DFT results

| compound | space group | case | theory | remark | surface energy γ [J/m²] |
|---|---|---|---|---|---|
| (100) zinc-blende Ge0.5Si0.5 surface | F-43m | - | r2SCAN meta-GGA | may be polar | 1.33 |
| (100) Zr6Co2N surface | C2/m | - | r2SCAN meta-GGA | - | 1.78 |
| (001) Sc3Pt4In surface | Pmma | - | r2SCAN meta-GGA | - | 1.19 |
| (101) Na5YO4 surface | Pbca | - | r2SCAN meta-GGA | - | 0.74 |
| Ni4Be3Si | R-3m | (0001) surface, no spin | r2SCAN meta-GGA | - | 2.38 |
| (0001) LiScS2 surface | R-3m | - | r2SCAN meta-GGA | may be polar | 1.42 |
| (310) Hf5O2 surface | C2/c | - | r2SCAN meta-GGA | - | 2.11 |
| (11-20) ordered GaSe0.5S0.5 surface | P3m1 | - | r²SCAN+rVV10 | - | 0.44 |
| (001) chalcopyrite MgSnAs2 surface | - | - | r2SCAN meta-GGA | - | 0.75 |
| (10-12) CsSc(SO4)2 surface | P-3m1 | - | r²SCAN+rVV10 | - | 0.44 |
| (100) chalcopyrite ZnSnAs2 surface | I-42d | - | r2SCAN meta-GGA | - | 0.71 |
| Y5Ir4Ge10 | P4/mbm | (111) surface | r2SCAN meta-GGA | - | 1.41 |
| FeSi-type RuSi | P213 | (100) surface | r2SCAN meta-GGA | - | 2.27 |
| (201) FeSi-type CrSi surface | - | spin-paired calculation | GGA-PBEsol | - | 2.64 |
| (21-34) Y3CrO6 surface | R-3 | - | r2SCAN meta-GGA | - | 1.38 |
| (001) PbSc2Te4 surface | P2/m | - | r2SCAN meta-GGA | may be polar | 0.54 |